crystal	case	method	remark	result
bilayer of GaSe-type Ga2SSe (Se-Ga-Ga-S from the bottom) on SnS2 in AbC AccA stacking	registry given bottom first, anions in caps, strained to a shared lattice constant a	LDA	not checked against measurements	valence band maximum with respect to the top-surface vacuum level -6.169 eV; conduction band minimum relative to the top vacuum level -5.478 eV
a parallel bilayer of CdI2-type ZnCl2 on GaS in AbbA BcA stacking	sites lettered from the bottom, anions in capitals, strained to a common lattice	rev-vdW-DF2	not checked against measurements	valence band maximum with respect to the top-surface vacuum level -6.367 eV; conduction band minimum relative to the top vacuum level -3.893 eV
BP/WSSe heterobilayer (BP above, WSSe ordered S–W–Se bottom to top) in the AbA Ca stacking	registry given bottom first, anions in caps, strained to a shared lattice constant a	rev-vdW-DF2	not checked against measurements	valence band maximum with respect to the top-surface vacuum level -5.081 eV; conduction band minimum relative to the top vacuum level -4.384 eV
bilayer of H-MoSTe (Te-Mo-S from the bottom) on H-MoSTe (S-Mo-Te from the bottom) in AbA CbC stacking	sites labeled bottom to top, uppercase for anions and lowercase for cations	LDA	not checked against measurements	valence band maximum with respect to the top-surface vacuum level -6.129 eV; conduction band minimum relative to the top vacuum level -5.135 eV
two-layer PtSSe on PtS2 heterostructure in the AbC AcB stacking, with Se-Pt-S sequence from the bottom in the top layer	registry given bottom first, anions in caps, strained to a shared lattice constant a	LDA	not checked against measurements	valence band maximum with respect to the top-surface vacuum level -6.087 eV; conduction band minimum relative to the top vacuum level -5.244 eV
two-layer SnSSe on ZrS2 heterostructure in the AbC AcB stacking, with S-Sn-Se sequence from the bottom in the top layer	registry given bottom first, anions in caps, strained to a shared lattice constant a	rev-vdW-DF2	not checked against measurements	valence band maximum with respect to the top-surface vacuum level -6.017 eV; conduction band minimum relative to the top vacuum level -5.260 eV
AgSbP2Se6 monolayer, CuInP2S6 structure type	down-polarized, optimized from a polar initial structure	LDA	not checked against measurements	valence band maximum with respect to the top-surface vacuum level -5.443 eV; conduction band minimum relative to the top vacuum level -4.220 eV
bilayer of GaSe-type GaInSe2 (Se-In-Ga-Se from the bottom) on GaSe-type GaInSe2 (Se-Ga-In-Se from the bottom) in AbbA CbbC stacking	sites labeled bottom to top, uppercase for anions and lowercase for cations	optB86b-vdW	not checked against measurements	valence band maximum with respect to the top-surface vacuum level -5.630 eV; conduction band minimum relative to the top vacuum level -4.607 eV
BP/MoSSe heterobilayer (BP above, MoSSe ordered Se–Mo–S bottom to top) in the AbA Ba stacking	registry given bottom first, anions in caps, strained to a shared lattice constant a	LDA	not checked against measurements	valence band maximum with respect to the top-surface vacuum level -5.341 eV; conduction band minimum relative to the top vacuum level -4.504 eV
antiparallel AbbA CbbC stacking of bilayer GaSe-prototype InS	sites labeled bottom to top, uppercase for anions and lowercase for cations	optB86b-vdW	not checked against measurements	valence band maximum with respect to the top-surface vacuum level -6.273 eV; conduction band minimum relative to the top vacuum level -4.928 eV
bilayer of HfSSe (S-Hf-Se from the bottom) in AbC AcB stacking	sites labeled bottom to top, uppercase for anions and lowercase for cations	r2SCAN+rVV10	not checked against measurements	VBM at Γ relative to the vacuum level above -6.138 eV; share of the VBM partial charge density in layer 1 from the bottom 35 %; share of the VBM partial charge density in layer 2 from the bottom 65 %; vacuum-aligned CBM at M (top-side vacuum reference) -5.050 eV; projected weight of the lowest-energy conduction band state on layer 1 from the bottom 48 %; projected weight of the lowest-energy conduction band state on layer 2 from the bottom 52 %
AbC AbC-stacked parallel MgBr2-on-ZrSe2 heterobilayer	registry given bottom first, anions in caps, strained to a shared lattice constant a	rev-vdW-DF2	not checked against measurements	valence band maximum with respect to the top-surface vacuum level -5.668 eV; conduction band minimum relative to the top vacuum level -5.181 eV
1L AlSe (GaSe type) on polar 1L Ga2Se3 (α-In2Se3 type)	1×1-on-1×1 cell matching, polar layer strained to fit, polarization pointing away from the AlSe overlayer (GaSe type) on its sixfold side	optB86b-vdW	not checked against measurements	valence band maximum with respect to the top-surface vacuum level -5.858 eV; conduction band minimum relative to the top vacuum level -4.883 eV
6-layer WS2 in the AbA CaC AbA BcB AbA BcB stacking sequence	sites labeled bottom to top, uppercase for anions and lowercase for cations	r2SCAN+rVV10	not checked against measurements	VBM at Γ relative to the vacuum level above -5.343 eV; share of the VBM partial charge density in layer 1 from the bottom 1 %; share of the VBM partial charge density in layer 2 from the bottom 8 %; share of the VBM partial charge density in layer 3 from the bottom 25 %; share of the VBM partial charge density in layer 4 from the bottom 38 %; share of the VBM partial charge density in layer 5 from the bottom 23 %
parallel bilayer of H-WTe2 on PtS2 in AbC AbA stacking	registry given bottom first, anions in caps, strained to a shared lattice constant a	HSE06 on r2SCAN+rVV10 geometries	not checked against measurements	valence-band maximum (VBM) at K vs. vacuum above the slab -4.987 eV; share of the VBM partial charge density in layer 1 from the bottom 1 %; share of the VBM partial charge density in layer 2 from the bottom 99 %; conduction band edge at a fraction 0.46 of the Γ→M path, referenced to the vacuum level above the slab -4.131 eV; projected weight of the lowest-energy conduction band state on layer 1 from the bottom 93 %; projected weight of the lowest-energy conduction band state on layer 2 from the bottom 7 %
two-layer ZrSSe on PtSe2 heterostructure in the AbC BaC stacking, with S-Zr-Se sequence from the bottom in the top layer	registry given bottom first, anions in caps, strained to a shared lattice constant a	optB86b-vdW	not checked against measurements	valence band maximum with respect to the top-surface vacuum level -5.831 eV; conduction band minimum relative to the top vacuum level -5.358 eV
parallel bilayer of CdI2-type ZnBr2 on ZrSe2, strained to a common lattice, AbC AbC stacked	registry given bottom first, anions in caps, strained to a shared lattice constant a	rev-vdW-DF2 with spin-orbit coupling	not checked against measurements	VBM at Γ relative to the vacuum level above -5.459 eV; share of the VBM partial charge density in layer 1 from the bottom 100 %; share of the VBM partial charge density in layer 2 from the bottom 0.00 %; vacuum-aligned CBM at M (top-side vacuum reference) -5.241 eV; projected weight of the lowest-energy conduction band state on layer 1 from the bottom 99 %; projected weight of the lowest-energy conduction band state on layer 2 from the bottom 1 %
two-layer ZrSSe on ZrSe2 heterostructure in the AbC BaC stacking, with Se-Zr-S sequence from the bottom in the top layer	registry given bottom first, anions in caps, strained to a shared lattice constant a	rev-vdW-DF2	not checked against measurements	valence band maximum with respect to the top-surface vacuum level -5.718 eV; conduction band minimum relative to the top vacuum level -5.411 eV
bilayer of GaSe-type GaInS2 (S-Ga-In-S from the bottom) on SnSe2 in AbC AbbA stacking	registry given bottom first, anions in caps, strained to a shared lattice constant a	rev-vdW-DF2 with spin-orbit coupling	not checked against measurements	VBM at Γ relative to the vacuum level above -6.192 eV; share of the VBM partial charge density in layer 1 from the bottom 100 %; share of the VBM partial charge density in layer 2 from the bottom 0.00 %; vacuum-aligned CBM at M (top-side vacuum reference) -5.616 eV; projected weight of the lowest-energy conduction band state on layer 1 from the bottom 94 %; projected weight of the lowest-energy conduction band state on layer 2 from the bottom 6 %
bilayer WSi2N4 in the parallel AbBcBbA BcCaCcB configuration	8 GPa pressure applied perpendicular to the layers, first letter is the lowest site, anion sites in capitals	LDA	not checked against measurements	valence band maximum with respect to the top-surface vacuum level -4.734 eV; conduction band minimum relative to the top vacuum level -3.215 eV
bilayer of α-In2Se3-type Al2Se3 (fourfold side down) in AbBcA CbBaC stacking	sites labeled bottom to top, uppercase for anions and lowercase for cations	rev-vdW-DF2	not checked against measurements; rough, as the gap is nearly or fully closed	valence band maximum with respect to the top-surface vacuum level -6.630 eV; conduction band minimum relative to the top vacuum level -6.545 eV
a bilayer of MoSSe (Se-Mo-S from the bottom) on MoSSe (S-Mo-Se from the bottom) in AbA BcB stacking	at -4% biaxial strain, sites lettered from the bottom, anions in capitals	optB86b-vdW	not checked against measurements	valence band maximum with respect to the top-surface vacuum level -6.053 eV; conduction band minimum relative to the top vacuum level -4.808 eV
a 5-layer stack of MoSe2 in AbA BcB CaC AbA CaC stacking	sites lettered from the bottom, anions in capitals	rev-vdW-DF2 with spin-orbit coupling	not checked against measurements	VBM at Γ relative to the vacuum level above -5.194 eV; share of the VBM partial charge density in layer 1 from the bottom 1 %; share of the VBM partial charge density in layer 2 from the bottom 8 %; share of the VBM partial charge density in layer 3 from the bottom 33 %; share of the VBM partial charge density in layer 4 from the bottom 46 %; share of the VBM partial charge density in layer 5 from the bottom 12 %
6-layer stack of WSe2 in AbA CaC AbA CaC AbA BcB stacking	sites labeled bottom to top, uppercase for anions and lowercase for cations	rev-vdW-DF2 with spin-orbit coupling	not checked against measurements	valence-band maximum (VBM) at K vs. vacuum above the slab -5.085 eV; share of the VBM partial charge density in layer 1 from the bottom 0.00 %; share of the VBM partial charge density in layer 2 from the bottom 0.00 %; share of the VBM partial charge density in layer 3 from the bottom 0.00 %; share of the VBM partial charge density in layer 4 from the bottom 0.00 %; share of the VBM partial charge density in layer 5 from the bottom 1 %